Calculated properties

r²SCAN run on Si2GeSn (P3m1), -2% biaxial strain in the (10-10) plane finished: electronic density of states near the Fermi level (within about 0.2 eV) = 0.092 states/eV per atom, energy relative to the unstrained structure = 10.55 meV per atom, mean in-plane normal stress in the tension-positive convention = -3.475 GPa
r2SCAN+SOC run on LaRhSi (P4/nmm), on the lattice of CaRhSi finished: electronic density of states near the Fermi level (within about 0.2 eV) = 0.642 states/eV per atom
optB88-vdW run on ZrMoNbN3 (P3m1) finished: electronic density of states near the Fermi level (within about 0.2 eV) = 0.520 states/eV per atom
r²SCAN run on InAlSn2 (P4/mmm) finished: electronic density of states near the Fermi level (within about 0.2 eV) = 0.421 states/eV per atom, average vF = 11.92 10⁵ m/s, direction-averaged Drude plasma frequency = 9.611 eV, intraband plasma frequency ωp (E ∥ ab) = 10.39 eV, intraband plasma energy for polarisation parallel to the c axis = 7.819 eV, orientationally averaged ρλ figure of merit = 7.769 10⁻¹⁶ Ω m²
PBEsol+U run on La3GaC (Pm-3m), on the lattice of Gd3GaC finished: electronic density of states near the Fermi level (within about 0.2 eV) = 0.742 states/eV per atom
MS1 run on Pd5Al3 (Cmmm) finished: electronic density of states near the Fermi level (within about 0.2 eV) = 0.366 states/eV per atom
WC run on LiNiP (P4/nmm) finished: electronic density of states near the Fermi level (within about 0.2 eV) = 0.672 states/eV per atom
rVV10 run on Fe2Pd3Ni (C2/m) finished: electronic density of states near the Fermi level (within about 0.2 eV) = 0.905 states/eV per atom, spin polarisation in the vicinity of the Fermi level = -68.91 %, highest spin magnetic moment among all atomic sites = 2.953 μB
PBEsol run on HfSc3Co2 (Fmm2) finished: electronic density of states near the Fermi level (within about 0.2 eV) = 1.277 states/eV per atom
r²SCAN run on SrCaPd2Si2 (P4mm) finished: electronic density of states near the Fermi level (within about 0.2 eV) = 0.585 states/eV per atom, direction-averaged Drude plasma frequency = 4.314 eV, intraband plasma frequency ωp (E ∥ ab) = 4.974 eV, intraband plasma energy for polarisation parallel to the c axis = 2.518 eV, orientationally averaged ρλ figure of merit = 13.58 10⁻¹⁶ Ω m², in-plane ρλ product = 10.29 10⁻¹⁶ Ω m²
r2SCAN+SOC run on SrCuPtSn2 (I-4m2), on the lattice of SrCuPtGe2 finished: electronic density of states near the Fermi level (within about 0.2 eV) = 0.412 states/eV per atom
MS2 run on BaZn2AgGe (I4mm), on the lattice of BaMg2AgGe finished: electronic density of states near the Fermi level (within about 0.2 eV) = 0.429 states/eV per atom
PBEsol run on Ta5W (P4/mmm) finished: electronic density of states near the Fermi level (within about 0.2 eV) = 1.094 states/eV per atom
r²SCAN run on SrMgZnGa2 (I-4m2) finished: electronic density of states near the Fermi level (within about 0.2 eV) = 0.395 states/eV per atom
PBEsol run on BaAl4GeSi2 (P4/mmm) finished: electronic density of states near the Fermi level (within about 0.2 eV) = 0.444 states/eV per atom
r2SCAN+SOC run on FeV (Pm-3m) (remark: doubtful) finished: electronic density of states near the Fermi level (within about 0.2 eV) = 0.865 states/eV per atom, highest spin magnetic moment among all atomic sites = 2.469 μB, highest atom-resolved orbital moment mL in absolute value = 0.040 μB; vs measured: ordered moment = 0.91 μB (for Fe, ordered alloy, average Fe moment)